First-principles data

Hf3SiO8 in P-43m by r²SCAN -> bulk modulus 253 GPa
Ba3Ta2O8 in R-3m by r²SCAN -> bulk modulus 75 GPa
BaCuSF (barium copper sulfur fluoride) in P4/nmm by r²SCAN+rVV10 -> bulk modulus 71 GPa